DFT results

According to r2SCAN meta-GGA, interstitial H (charge 0; as H on metal; nearest metals Zn at 1.8 Å, Zn at 1.8 Å, In at 3.0 Å, In at 3.1 Å and Zn at 3.2 Å) in amorphous In-Zn oxide (In:Zn = 1:2) (remark: not checked against measurements; a learned potential made the glass; the structure isn't a minimum in HSE06; this form is never the stable one in HSE06) has a root-mean-square width of the entire electron spin resonance spectrum arising from indium, gallium and hydrogen hyperfine interactions of 12.8 mT, an rms width of the whole ESR spectrum from In, Ga and H hyperfine coupling with the dominant nucleus omitted of 4.7 mT and a fractional spin participation ratio in a supercell of approximately 160 atoms of 0.071. At the GGA-PBEsol level, wurtzite-type ZnO containing La at 8.33% of cation sites and charge-balancing cation vacancies at 4.17% of cation sites (zero external stress, random alloy modelled by one Zn₄₂La₄O₄₈ SQS) (remark: not checked against measurements) shows a piezoelectric coupling coefficient k_t^2 of 6.5 %. According to r2SCAN+rVV10, a gain peak (mostly the N-H stretch of hydrogen-bonded NH bonded to two Si; the higher in wavenumber of 2 such) in the infrared difference spectrum (after less before, reacting groups only, field normal to the surface, 20 cm-1 line width) of the step N-H* + Si(nPr)Cl3 → N-Si(nPr)Cl2* + HCl on β-Si3N4(0001) with 6.0 NH2 and 6.0 NH per nm² (1.5 nm² cell) (remark: not checked against measurements; the product may have lower forms) has an increase in infrared intensity per cell (equivalent single line of the same height) of 19 km/mol. At the HISS level, Pt on Si's site in diamond cubic Si (Fd-3m) (net spin 0 μB at charge +2 and 1 μB at charge +1) shows an offset ΔQ of the potential energy curve minima for charge states +2 and +1 of 2.22 amu^½ Å and a maximum displacement of any atom between the q = +2 and q = +1 geometries of 0.11 angstrom. According to rev-vdW-DF2, the reaction HCOOH* → COOH* + H* on Mo(110) precovered with 2.3 (Cp) per nm² (1.75 nm² cell) (remark: this method missed its lab check on clean surfaces' barriers; the clean surface's cell may differ in width) has a coverage-induced shift of the transition-state energy from its clean-surface value, both relative to the gas phase of -0.05 eV. According to PBEsol ΔSCF on r2SCAN geometries, an O atom (bonded to 2 W at 2.03 to 2.17 Å and 2 Zr at 2.13 to 2.20 Å; 2.4 Å from the defect's centre; 1.5 Å outside the electrode's outer plane that the polarization points towards) at interstitial H (0.4 Å outside the electrode's outer plane that the polarization points towards) in a stack of W(001)/orthorhombic Hf₀.₅Zr₀.₅O₂/W(001) stack with 6.0 extra O atoms per nm² (remark: atoms' shifts narrowly missed their lab check; one small model of the interface; the stack has a lower, rebuilt form) has an O 1s core-level shift relative to the same atom in the defect-free structure of -0.15 eV, an O 1s binding-energy shift excluding final-state screening, vs. the same atom with no defect of -0.15 eV and a contribution of final-state screening to the oxygen 1s XPS shift compared with the same atom without the defect of 0.00 eV. According to DD-PBE0 on HSE06 geometries, F on the O site neighboring Al on the Si site in alpha-quartz silicon dioxide (P3₂21, #154) (charge +1, spin 1/2, about C1 symmetry, nucleus: Si with 4 O at 1.59 to 1.65 Å, 1.65 Å from the atom with the most spin) (remark: HSE06, which gave the structure, may spread the hole too far; the isotropic part lacks core polarization) has a Si-29 contact hyperfine constant of 25.1 MHz and an axial spin-dipolar term b of the ²⁹Si A-tensor (A∥ = a_iso + 2b) of -0.60 MHz. At the HSE06//r2SCAN+rVV10 level, the reaction O(surface) + 2 HF(g) → 2 F(surface) + H2O(g) on restructured clean m-HfO₂(001) after substituting 2 F for each of 0.9 O atoms per nm² (surface area of 1.05 nm² per cell) (remark: not checked against measurements; a rebuilt layer, which a real surface needn't reach) shows a ΔE_r averaged over coverage from 0 to this value of -2.77 eV. At the r2SCAN meta-GGA level, an O atom (bonded to 1 In and 2 Ga at 1.86 to 2.13 Å) in reduced-density amorphous InGaZnO₄ (ρ = 5.53 g cm⁻³) (non-defective cell, melt-quench realization 3) (remark: such values missed their lab check; a learned potential made the glass) shows a nuclear quadrupole coupling constant C_Q of ¹⁷O of 6.43 MHz and an EFG tensor asymmetry of 0.20. According to rev-vdW-DF2, the surface reaction IrH(PF₃)* → Ir(PF₃)* + H* on the Si-terminated IrSi(011) surface (axes b < a < c) has an Ir-H separation at the saddle point for the dissociating bond of 2.53 angstrom, a magnitude of the imaginary frequency at the transition state in the rigid-slab approximation of 185 cm⁻¹, a net charge on the adsorbate at the saddle point (Bader partitioning) of -0.73 e and a ΔE_ZPE‡ for the forward reaction of -0.05 eV. According to HSE06 hybrid DFT, one added water molecule (whole or as two hydroxyls) in amorphous In-Zn oxide (In:Zn = 2:1) (at a site beside a void where it rests at charge 0 as two hydroxyls, with O bonded to Zn at 1.94 Å, In at 2.18 Å, Zn at 2.23 Å, and O bonded to Zn at 2.20 Å, In at 2.20 Å, In at 2.21 Å) (remark: a learned potential made the glass; not checked against measurements, and a related check on crystals missed; one site in one model) has a relative energy of the two-OH form (intact molecule taken as zero) of -0.44 eV. According to rev-vdW-DF2, the band of the bend of OH bonded to two Al (3 modes per cell) at the reacting site after the step O-H* + SiCl4 → O-SiCl3* + HCl on hydroxylated α-Al2O3(0001), with 15.3 bridging OH per nm² (1.4 nm² cell) (remark: such values missed their lab check in r2SCAN+rVV10; the product may have lower forms; less sure, as it couples to atoms that were held) has an intensity-weighted centroid of the harmonic frequencies of 846 cm⁻¹. According to r2SCAN meta-GGA, S substituting for Si at the coincidence interface of B20 CoSi(001) with O-terminated α-quartz SiO2(0001) (one solute atom per 1.54 nm², matched at 8:7 surface cells, rotated by 0°, SiO2 strained by 2.9% and 1.8%) (remark: not checked against measurements; an idealized interface, with no sites tried inside the SiO2; the partner has distorted; the host has moments that may be an artifact; the interface was relaxed in a higher electronic state) has an E_seg at the most stable segregation site, relative to a substitutional site in bulk CoSi (negative if bound) of -2.27 eV. At the r2SCAN+rVV10 level, the etch step *OH + *OH → *O + H2O(g) (H2O forming from OH and a neighbouring OH; once the site has reacted with 2 HF) on bare tetragonal SrTiO3(001), TiO2-ended (1.21 nm² cell) shows a transition-state Bader charge of the reacting H atom of 0.62 e. At the r2SCAN with spin–orbit coupling level, Pd₂LuSi (Pnma, #62) (r²SCAN geometry, cell setting with c < b < a) shows a ballistic conductance per unit area across the (001) plane of 0.195 ×10¹⁵ S/m², a ballistic conductance per unit area across the (100) plane of 0.220 ×10¹⁵ S/m², a ballistic conductance per unit area across the (010) plane of 0.345 ×10¹⁵ S/m², a ballistic conductance per unit area across the (110) plane of 0.281 ×10¹⁵ S/m², a ballistic conductance per unit area across the (101) plane of 0.212 ×10¹⁵ S/m² and a ballistic conductance per unit area across the (011) plane of 0.253 ×10¹⁵ S/m². At the TASK level, interstitial H near the interface of amorphous HfO2 on amorphous Al2O3 (0.8 Å into the amorphous Al2O3 from interface 2, bonded to 1 O at charge +1, bonded to 2 Hf at charge -1) (remark: one site in one model; a metastable level in HSE06; the H stays a proton, with its electrons on the stack's own atoms; a charge may be bound only by the small cell; its depth differs with its charge; the same calculation in HSE06 missed its lab check) shows a +1/0 CTL referenced to the VBM of amorphous HfO₂ of 4.64 eV. According to LAK, O_i in an a-HfO₂ stack with TiN(001) electrodes on both sides (interface 1, 3.2 Å on the electrode side, density per area 8.6×10¹³ cm⁻²) (remark: one site in one model) has a Bader charge of the O atom of -1.17 e. According to LAK on r2SCAN geometries, an O atom (bonded to 1 In, 1 Ga and 1 Zn; 3.02 Å from the defect) at an O vacancy holding one H (charge +1; as H on metal; the missing O was bonded to 2 Ga and 1 Zn; nearest metals Zn at 1.9 Å, Ga at 1.9 Å, Ga at 1.9 Å, Ga at 3.2 Å and Ga at 3.4 Å) in amorphous InGaZnO_x (In/Ga/Zn molar ratio 1/1/4) (remark: such values missed their lab check; a learned potential made the glass) has a nuclear quadrupole coupling constant C_Q of ¹⁷O of -4.04 MHz. At the r2SCAN+rVV10 level, acetic acid adsorbed on bare bixbyite Y2O3(111) (0.52 intact molecules per nm²) (remark: at best metastable, as a reacted form is lower in r2SCAN+rVV10) shows a closest bonding distance of adsorbate O to surface Y of 2.27 angstrom, a closest bonding distance of adsorbate C to surface O of 1.42 angstrom, a largest change in d(C–O) from the free to the adsorbed molecule of 0.247 angstrom, a largest change in C–C bond distance upon adsorption of 0.016 angstrom and a largest change in d(O–H) from the free to the adsorbed molecule of -0.007 angstrom. According to scalar-relativistic MP2, an isolated pair of neutral Y and Lu atoms (lowest electronic state found, relative to the separate atoms) (remark: not checked against measurements) has an E_int at R = 2 Å of 2.020 eV, an E_int at R = 2.2 Å of 0.339 eV and an E_int at R = 2.4 Å of -0.100 eV. According to r2SCAN ΔSCF on r2SCAN+rVV10 geometries, a C atom (bonded to H, C and N; 3.0 Å above the adsorbate-free surface's top heavy atom) of intact adsorbed imidazole on bare Cu(111) (coverage 1.14 per nm²) (remark: its lab check passed, but had no case like this; the hole is probably overscreened in this small cell) has a BE(C 1s) relative to the Fermi edge with single-line experimental calibration of 285.84 eV. At the r2SCAN-D4//PBE0-D3(BJ) level, the gas-phase reaction SbH3 + HF → SbH2F + H2 (remark: not checked against measurements) shows a reaction enthalpy change, ΔH_rxn (298 K) of -23.1 kJ/mol. According to r2SCAN+rVV10//rev-vdW-DF2, (CH₃)₃CNH₂* → CH₃C(CH₃)CH₃* + NH₂* on the N-terminated ε-TaN(101̄1) surface (remark: not checked against measurements) has a reaction energy at infinite separation of the adsorbed species of -1.14 eV. According to HSE06 + Boltzmann transport with a constant mean free path, PtTiSi (Pnma, #62) (r2SCAN-relaxed structure, b < a < c) (remark: the same calculation in r2SCAN missed its lab check; a component's sign depends on the scattering that is assumed) has a weak-field ordinary Hall coefficient at 295 K with the magnetic field along the a axis of 15.2 ×10⁻¹⁰ m³/C, an ordinary R_H at 295 K (H ∥ b, low-field limit, negative if electron-like) of 136 ×10⁻¹⁰ m³/C, a low-field ordinary R_H (295 K, H ∥ c) of 67.7 ×10⁻¹⁰ m³/C and an ordinary Hall coefficient R_0 in the weak-field limit at 295 K, averaged over directions (negative for electron-like carriers) of 72.8 ×10⁻¹⁰ m³/C.